Computed values

Formula, Case, Functional, Remark, Result
Pbcn Hf₀.₅Zr₀.₅O₂ (010) slab in vacuum (6 cation layers), "cations ordered in alternating Hf and Zr planes, 2 H₂O added to each face of the 26 Å² surface cell, Miller indices for a 4.9 × 5.7 × 5.2 Å cell", LDA on r2SCAN+rVV10 geometries, not checked against measurements; it may have no barrier to the lower form; only metastable, "relative energy (references: bulk monoclinic P21/c and free H₂O, 0 K) 71.7 meV per cation"
free-standing (100) slab of polar orthorhombic (Pca21) ZrO₂ with 4 cation layers, "P ∥ c, 2 H₂O(ads) per face, 26 Å² cell", r2SCAN on r2SCAN+rVV10 geometries, not checked against measurements, "relative energy (references: bulk monoclinic P21/c and free H₂O, 0 K) -3.6 meV per cation; E_rel of the parent crystal (reference: bulk monoclinic P21/c) 50.0 meV per cation"
a free-standing (001) film of 6 cation layers cut from monoclinic (P21/c) HfO2, with 3 H2O taken up on each face per 26 Å² cell, LDA on r2SCAN+rVV10 geometries, not checked against measurements, "relative energy (references: bulk monoclinic P21/c and free H₂O, 0 K) -291.3 meV per cation"